Within r2SCAN meta-GGA, rhombohedral Y2PaCH4 [R3m, No. 160] is found to have a crystallographic density Dx of 6.84 g/cc, an energy above the lowest-energy combination of other phases of 43 meV per atom, an E_coh per atom of 4.65 eV/atom and a density of states at the Fermi level of 0.30 per eV per atom. hexagonal CsTaTe3 [P63/mmc, No. 194] was studied in r2SCAN meta-GGA, where its crystallographic density Dx equals 6.19 g/cc, its E_coh per atom equals 3.84 eV/atom and its density of states at the Fermi level equals 0.35 per eV per atom. Within r2SCAN meta-GGA, tetragonal CaGaN [P4/nmm, No. 129] is found to have a crystallographic density Dx of 4.32 g/cc, an energy above the lowest-energy combination of other phases of -12 meV per atom, an E_coh per atom of 4.10 eV/atom and a density of states at the Fermi level of 0.14 per eV per atom. As measured, CaGaN (phase not stated) has a density of 4.29 g/cm³ (tetragonal). hexagonal ScBeB [P63/mmc, No. 194] was studied in r2SCAN meta-GGA, where its crystallographic density Dx equals 3.09 g/cc, its energy above the lowest-energy combination of other phases equals 136 meV per atom, its E_coh per atom equals 5.07 eV/atom and its density of states at the Fermi level equals 0.39 per eV per atom. Within r2SCAN meta-GGA, brannerite-type thorium titanate is found to have a crystallographic density Dx of 6.07 g/cc, an energy above the lowest-energy combination of other phases of 0 meV per atom and an E_coh per atom of 7.21 eV/atom. In the lab, ThTi2O6 (C2/m) shows a density of 6 g/cm³ (β, brannerite, single crystal, directly measured). monoclinic Tl2La2SnTe5 [Cm, No. 8] was studied in r2SCAN+rVV10, where its crystallographic density Dx equals 6.63 g/cc, its energy above the lowest-energy combination of other phases equals 17 meV per atom and its E_coh per atom equals 4.01 eV/atom. Within r2SCAN meta-GGA, calcite-type aluminum orthoborate is found to have a crystallographic density Dx of 3.60 g/cc, an energy above the lowest-energy combination of other phases of 1 meV per atom and an E_coh per atom of 6.62 eV/atom. tetragonal AgIn3As2Se2 [P-4m2, No. 115] was studied in r2SCAN+rVV10, where its crystallographic density Dx equals 5.66 g/cc, its energy above the lowest-energy combination of other phases equals 8 meV per atom and its E_coh per atom equals 3.25 eV/atom. CsLiMoO4 [Cm] was studied in r2SCAN+rVV10, where its crystallographic density Dx equals 3.60 g/cc, its energy above the lowest-energy combination of other phases equals -8 meV per atom and its E_coh per atom equals 5.17 eV/atom. orthorhombic Cs3H(SH)2 [Amm2, No. 38] was studied in r2SCAN meta-GGA, where its crystallographic density Dx equals 3.52 g/cc, its energy above the lowest-energy combination of other phases equals 69 meV per atom and its E_coh per atom equals 2.61 eV/atom. Within r2SCAN meta-GGA, langbeinite-type Cs2Mg2W3O12 is found to have a crystallographic density Dx of 5.41 g/cc, an energy above the lowest-energy combination of other phases of -2 meV per atom and an E_coh per atom of 5.86 eV/atom. orthorhombic K4CaZnSe4 [I222, No. 23] was studied in r2SCAN meta-GGA, where its crystallographic density Dx equals 2.98 g/cc, its energy above the lowest-energy combination of other phases equals 57 meV per atom and its E_coh per atom equals 3.13 eV/atom. orthorhombic CaInBr3 [Cmcm, No. 63] was studied in r2SCAN+rVV10, where its crystallographic density Dx equals 4.13 g/cc, its energy above the lowest-energy combination of other phases equals -3 meV per atom and its E_coh per atom equals 3.54 eV/atom. Within r2SCAN meta-GGA, trigonal ordered Cs0.5Li0.5ReO4 [P-3m1, No. 164] is found to have a crystallographic density Dx of 4.63 g/cc, an energy above the lowest-energy combination of other phases of 12 meV per atom and an E_coh per atom of 5.35 eV/atom. Within r2SCAN meta-GGA, orthorhombic palladium(II) bromide [Pnnm, No. 58] is found to have a crystallographic density Dx of 4.97 g/cc, an energy above the lowest-energy combination of other phases of 24 meV per atom and an E_coh per atom of 2.66 eV/atom. Experiment gives PdBr2 (P21/c) a density of 5.17 g/cm³ (289 K) and a cohesive energy of 2.47 eV per atom (heats of formation). orthorhombic BaPdO2 [Cmcm, No. 63] was studied in r2SCAN+rVV10, where its crystallographic density Dx equals 6.62 g/cc, its energy above the lowest-energy combination of other phases equals 34 meV per atom and its E_coh per atom equals 4.92 eV/atom. Within r2SCAN meta-GGA, tetragonal RaAcTl2 [P4/mmm, No. 123] is found to have a crystallographic density Dx of 9.27 g/cc, an E_coh per atom of 2.74 eV/atom and a density of states at the Fermi level of 0.74 per eV per atom. tetragonal Li2Cd3SiAs4 [I-42m, No. 121] was studied in r2SCAN meta-GGA, where its crystallographic density Dx equals 5.14 g/cc, its energy above the lowest-energy combination of other phases equals 83 meV per atom and its E_coh per atom equals 2.60 eV/atom. rhombohedral Sr2BiScO6 [R-3, No. 148] was studied in r2SCAN meta-GGA, where its crystallographic density Dx equals 6.30 g/cc, its energy above the lowest-energy combination of other phases equals 7 meV per atom and its E_coh per atom equals 5.36 eV/atom. Within r2SCAN meta-GGA, SrNiZnSi [Cmcm] is found to have a crystallographic density Dx of 5.17 g/cc, an energy above the lowest-energy combination of other phases of 47 meV per atom, an E_coh per atom of 3.58 eV/atom and a density of states at the Fermi level of 0.60 per eV per atom. monoclinic PbLaO2Cl [C2/m, No. 12] was studied in r2SCAN meta-GGA, where its crystallographic density Dx equals 6.77 g/cc and its E_coh per atom equals 5.31 eV/atom. Within r2SCAN+rVV10, monoclinic NbO2(ClO2) [C2, No. 5] is found to have a crystallographic density Dx of 3.62 g/cc, an energy above the lowest-energy combination of other phases of 231 meV per atom and an E_coh per atom of 4.78 eV/atom. rhombohedral CsPCl6 [R-3m, No. 166] was studied in r2SCAN+rVV10, where its crystallographic density Dx equals 2.88 g/cc, its energy above the lowest-energy combination of other phases equals 36 meV per atom and its E_coh per atom equals 2.69 eV/atom. hexagonal CoAuO2 [P63/mmc, No. 194] was studied in r2SCAN+U, where its crystallographic density Dx equals 10.88 g/cc and its energy above the lowest-energy combination of other phases equals -37 meV per atom. Within r2SCAN+rVV10, K2RhC6Sb2 [P-3m1] is found to have a crystallographic density Dx of 4.17 g/cc, an energy above the lowest-energy combination of other phases of 44 meV per atom, an E_coh per atom of 5.62 eV/atom and a density of states at the Fermi level of 0.33 per eV per atom. cubic LiTiNiGa [F-43m, No. 216] was studied in r2SCAN+rVV10, where its crystallographic density Dx equals 6.13 g/cc, its energy above the lowest-energy combination of other phases equals -62 meV per atom and its E_coh per atom equals 4.13 eV/atom. Within r2SCAN meta-GGA, rhombohedral CaCuH [R-3m, No. 166] is found to have a crystallographic density Dx of 3.56 g/cc, an E_coh per atom of 3.06 eV/atom and a density of states at the Fermi level of 0.26 per eV per atom. Within r2SCAN+rVV10, CsGeIBr2 [P212121] is found to have a crystallographic density Dx of 4.53 g/cc, an energy above the lowest-energy combination of other phases of 13 meV per atom and an E_coh per atom of 2.97 eV/atom. orthorhombic tantalum monohydride [Cccm, No. 66] was studied in r2SCAN meta-GGA, where its crystallographic density Dx equals 14.84 g/cc and its density of states at the Fermi level equals 0.21 per eV per atom. As measured, TaH (phase not stated) has a density of 15.1 g/cm³ (given as specific gravity). Within r2SCAN meta-GGA, orthorhombic Y2WRuB4 [Pmn21, No. 31] is found to have a crystallographic density Dx of 8.21 g/cc, an energy above the lowest-energy combination of other phases of 55 meV per atom, an E_coh per atom of 6.44 eV/atom and a density of states at the Fermi level of 0.20 per eV per atom. Within r2SCAN+rVV10, monoclinic TaSe2Cl2 [C2/m, No. 12] is found to have a crystallographic density Dx of 5.86 g/cc, an energy above the lowest-energy combination of other phases of 58 meV per atom and an E_coh per atom of 4.38 eV/atom. Within r2SCAN meta-GGA, HfMoSi [P-62m] is found to have a crystallographic density Dx of 10.18 g/cc, an E_coh per atom of 6.21 eV/atom and a density of states at the Fermi level of 0.792 per eV per atom.